[HSE06-D3(BJ)//r2SCAN+rVV10] a-Al2O3 slab with 7.2 surface OH per nm², reaction O-[C3H9Si]* + MoO2Cl2 → O-MoOCl2(O[C3H9Si])* at a full inhibitor layer of (dimethylamino)trimethylsilane (bound by SiMe3(NMe2) + H* → SiC3H9* + C2H7N; 2.7 per nm²), less one molecule per cell,, slab cell with a surface area of 1.11 nm² (remark: not checked against measurements; one patch of a glass that a learned potential made; the slab has a lower form): reaction energy (from the separated reactants to the adsorbed products) = -1.46 eV
[r2SCAN+rVV10//rev-vdW-DF2] the reaction Co(CO)2(NO)* → Co(CO)(NO)* + CO* on Co/Si-terminated CoSi(100) (remark: this method puts whole depositions too far uphill; the slab's lower magnetic state isn't used): reaction energy (each species adsorbed separately) = -0.61 eV
[HSE06-D3(BJ)//r2SCAN+rVV10] amorphous SiO2 with 4.1 OH per nm², reaction O-H* + (O)2Hf(C5H5)(NMe2)* → (O)3Hf(C5H5)* + HNMe2 (later ligand exchange; following O-H* + HfCp(NMe2)3 → O-Hf(C5H5)(NMe2)2* + HNMe2 and then O-H* + O-Hf(C5H5)(NMe2)2* → (O)2Hf(C5H5)(NMe2)* + HNMe2; the grafted Hf is bonded to two O of the surface), 1.45 nm² cell (remark: not checked against measurements; may be largely strain; one patch of a glass that a learned potential made): reaction energy (to the separated products) = 0.35 eV, reaction energy (to the adsorbed products, before desorption) = -0.93 eV, desorption energy of the gaseous product = 1.28 eV
[RPBE//rev-vdW-DF2] surface reaction CH2CO_ads → CH2_ads + CO_ads over Rh(111) (remark: not checked against measurements): reaction energy (each species adsorbed separately) = -0.82 eV
[ωB97M-V//r2SCAN+rVV10] otherwise H-terminated Si(001)-(2×1), reaction Si2H5* → SiH* + SiH4(g) (elimination from an adsorbed fragment; the group's SiH3 leaves with one of its own H atoms) at the two atoms of one dimer (Si-Si2H5 and Si-H), lateral cell area of 2.36 nm² (remark: not checked against measurements): reaction energy (to the separated products) = 2.01 eV, reaction energy (to the adsorbed products, before desorption) = 1.70 eV, desorption energy of the gaseous product = 0.31 eV
[rev-vdW-DF2] reaction of adsorbed Al(CH3)2 with adsorbed WO2Cl2 to form adsorbed Al(CH3)2Cl and WO2Cl on W(110) (remark: this method puts whole depositions too far uphill; a pose with a barely broken bond is lower): reaction energy (each species adsorbed separately) = -0.34 eV
[rev-vdW-DF2//r2SCAN+rVV10] bare Co(0001) slab, reaction MoO2Cl2 → MoO2Cl* + Cl* at a full inhibitor layer of 3-hexyne (bound by hexyne → C6H9* + ½ H2; 3.4 per nm²), less one molecule per cell,, slab cell with a surface area of 1.47 nm² (remark: not checked against measurements; the reference layer relaxed to a lower form): reaction energy (from the separated reactants to the adsorbed products) = -2.37 eV
[r2SCAN on r2SCAN+rVV10 geometries] amorphous SiBCN with 8% H (modelled as Si28B24N54C8H10), reaction Si-N + NH3 → Si-NH2 + H-N of one molecule with one Si-N bond, lowest found in a search over such bonds (remark: the same calculation in r2SCAN+rVV10 missed its lab check on reaction energies; the glass is a bond-switching model; this glass's gap and easiest reactions may be those of defects): reaction energy (from the free gas and the empty glass, negative if favourable) = -1.48 eV
[r2SCAN on r2SCAN+rVV10 geometries] a-SiCN:H (39 at.% H, Si36N22C28H54), reaction Si-CH3 + H2O → Si-OH + CH4 of one molecule with one Si-CH3 bond, attack on Si bonded to 2 N and 2 C, cleaving one 1.87 Å bond to C that carries 3 H and 1 Si, at 109°, 110° and 114° to that bond, site chosen for low TS energy (remark: the same calculation in r2SCAN+rVV10 missed its lab check on reaction energies; the glass is a bond-switching model): reaction energy (from the free gas and the empty glass, with the by-product removed to the gas, negative if favourable) = -1.56 eV
[rev-vdW-DF2] PFO(ads) → PF(ads) + O(ads) on the Ir(111) surface (remark: not checked against measurements): reaction energy (each species adsorbed separately) = 0.32 eV
[PBE0-D3(BJ) on r2SCAN+rVV10 geometries] a-Hf2Si2O5N2, reaction Si-N + NH3 → Si-NH2 + H-N of one molecule with one Si-N bond, one representative scissile bond of 1.7 Å making angles of 122° and 123° at N, first shells: 2 O and 2 N around the attacked Si, 3 Si around the leaving N (remark: the same calculation in r2SCAN+rVV10 missed its lab check on reaction energies; a learned potential made the glass; other bonds change too; the search is unsure in glasses with a metal; the attacked bond doesn't fully break): reaction energy (from the free gas and the empty glass, negative if favourable) = 0.82 eV
[rev-vdW-DF2//r2SCAN+rVV10] bare Ru(0001) slab, reaction MoO2Cl2 → MoO2Cl* + Cl* at a full inhibitor layer of 3-hexyne (bound by hexyne → C6H9* + ½ H2; 3.2 per nm²), slab cell with a surface area of 1.57 nm² (remark: not checked against measurements): reaction energy (from the separated reactants to the adsorbed products) = 0.29 eV
[optB88-vdW//rev-vdW-DF2] the reaction CHNH2* → CNH2* + H* on Mo(321) (remark: not checked against measurements): reaction energy (each species adsorbed separately) = -0.70 eV
[ωB97M-V//r2SCAN+rVV10] hydroxylated m-ZrO2(-111) slab carrying 4.5 bridging OH per nm², reaction C4H10O3P* + H2 → BuPO3H2 + H* at a full inhibitor layer of butylphosphonic acid (bound by BuPO3H2 + OH* → PC4H10O3* + H2O; 4.5 per nm²), slab cell with a surface area of 1.33 nm² (remark: r2SCAN+rVV10 missed its lab check on layers' densities and losses; other bonds change too; the reference surface relaxed to a lower form): reaction energy (from the separated reactants to the adsorbed products) = 2.91 eV, reaction energy (from the separated reactants to the separated products) = 3.53 eV, desorption energy of the gaseous product = 0.61 eV
[r2SCAN+rVV10] fluorinated rutile GeO2(110), with 5.6 terminal F and 5.6 bridging F per nm², etch step *GeF2 + HF(g) → *GeF2-F + H (on 1 O) (HF splitting its H-F bond), at a site with one Ge that starts bonded to O at 1.84, O at 1.84, O at 1.86, O at 1.86, F at 1.92 and F at 1.92 Å, 1.07 nm² cell (remark: not checked against measurements; other bonds change too; sensitive to the slab's thickness; the product isn't quite the equation's): reaction energy (from the separated reactants to the product) = 1.29 eV
[HSE06-D3(BJ)//r2SCAN+rVV10] amorphous Si3N4, surface groups: 4.3 NH2/nm² + 4.3 NH/nm², reaction ZrCl4 → ZrCl3* + Cl*, slab cell with a surface area of 1.16 nm² (remark: not checked against measurements; its edge-sharing tetrahedra may be unusually reactive; one patch of a glass that a learned potential made; other bonds change too; the slab has a lower form): reaction energy (from the separated reactants to the adsorbed products) = -2.26 eV